DFT results

At the PBE+D3 level, the (010) surface plane of indium gallium arsenide (InGa2As3) in #44 (18.7 Å film) shows a calculated bandgap of 0.6 eV.